Simulation summary

According to ωB97X-D3(BJ), gaseous ZnFI⁻ (doublet, anion of: fluoroiodozinc) has a r(Zn-F) of 1.867 Å, a r(Zn-I) of 2.635 Å and a F–Zn–I angle of 118 deg. According to ωB97X-D3(BJ), the gas-phase HfF<sub>4</sub>···Zn(C<sub>2</sub>H<sub>5</sub>)<sub>2</sub> adduct formed prior to ligand exchange to Hf(C<sub>2</sub>H<sub>5</sub>)F<sub>3</sub> and Zn(C<sub>2</sub>H<sub>5</sub>)F (in the singlet electronic state) has a r(Zn–F) for the bond made in the reaction of 2.59 Å and a MBO of the Zn–F bond that forms in the reaction of 0.07.